{"formula": "Hf2S3Se", "case": "P-for-Se substitution in a sheet, substitution level 1/6", "xc": "DFT (r2SCAN)", "remark": "doubtful", "energy of substitution [eV]": 2.53}
{"formula": "Ru4Ir4Co", "case": "(100)-oriented slab, thickness ≈ 8 Å, indices referred to the ordered cell, Pt substituted for the outermost Ir", "xc": "DFT-LDA", "electronic density of states near the Fermi level (within about 0.2 eV) [states/eV per atom]": 1.214, "spin polarization near the Fermi level [%]": -5.92, "largest on-site spin moment [Bohr magnetons]": 0.902}
{"formula": "(010)-oriented monoclinic Co2Ag3Al3 surface", "sg": "Cm", "case": "5.7 Å thick", "xc": "hybrid DFT (HSE06)", "remark": "doubtful: it includes the strain energy of another functional's geometry", "surface energy per unit area [J/m^2]": 1.25}
{"formula": "TlCu3Se2", "case": "(100)-oriented slab, t ≈ 14 Å, outermost Se atoms replaced with Te", "xc": "DFT (PBEsol)", "electronic density of states near the Fermi level (within about 0.2 eV) [states/eV per atom]": 0.221}
{"formula": "trigonal In3P2Sb", "sg": "P3m1", "case": "neutral P self-interstitial, 48-atom simulation cell", "xc": "B1WC", "calculated energy of the lowest unoccupied state relative to the highest occupied state [eV]": 0.000}
{"formula": "tetragonal TiPt5P", "sg": "P4/mmm", "xc": "DFT (r2SCAN)", "electronic density of states near the Fermi level (within about 0.4 eV) [states/eV per atom]": 0.585}
{"formula": "tetragonal Pd3NiSe4", "sg": "P42/m", "case": "neutral Ni self-interstitial, 32-atom cell, μi = μi(pure element)", "xc": "r2SCAN+rVV10", "formation enthalpy [eV]": 1.07}
{"formula": "tetragonal SrAu2ZnSn", "sg": "I-4m2", "xc": "DFT (r2SCAN)", "electronic density of states near the Fermi level (within about 0.4 eV) [states/eV per atom]": 0.418}
{"formula": "IrSb", "sg": "P63/mmc", "case": "(11-20) surface, 12.0 Å film", "xc": "PET-MAD-S 1.6 (machine-learned potential)", "surface energy per unit area [J/m^2]": 1.24}
{"formula": "monoclinic CsAgAu2Se2", "sg": "C2/m", "case": "neutral vacancy on the Au sublattice, 36-atom cell, μi = μi(pure element)", "xc": "hybrid DFT (HSE06)", "remark": "doubtful: it includes the strain energy of another functional's geometry", "formation enthalpy [eV]": 1.64}
{"formula": "LuHCl", "case": "neutral vacancy on the Cl sublattice in a sheet, 24-atom cell, μi = μi(pure element)", "xc": "DFT (r2SCAN)", "formation enthalpy [eV]": 4.42}
{"formula": "tetragonal Mg2HfO4", "sg": "I41/amd", "case": "neutral vacancy on the O sublattice, 28-atom simulation cell", "xc": "hybrid DFT (HSE06)", "average outward breathing displacement of the defect's nearest neighbours [angstrom]": 0.042, "largest host-atom relaxation distance [angstrom]": 0.083}
{"formula": "monoclinic K2CdAsH", "sg": "P21/m", "case": "neutral O at an interstitial site, 30-atom simulation cell", "xc": "BLYP+D3", "calculated largest spacing between adjacent energy levels near the Fermi level [eV]": 1.163, "calculated energy of the lowest unoccupied state relative to the highest occupied state [eV]": 1.163}
{"formula": "(010)-oriented monoclinic Pb4SnSSe4 surface", "sg": "C2/m", "case": "8.5 Å thick", "xc": "vdW-DF3-opt1", "ionisation energy [eV]": 4.67}
{"formula": "rhombohedral Ga4Al2N3P3", "sg": "R3", "xc": "vdW-DF", "calculated energy of the lowest unoccupied state relative to the highest occupied state [eV]": 0.000}
{"formula": "(110)-oriented tetragonal MgVRu2 surface", "sg": "P4/mmm", "case": "4.2 Å thick", "xc": "optB88-vdW", "electronic density of states near the Fermi level (within about 0.2 eV) [states/eV per atom]": 1.091}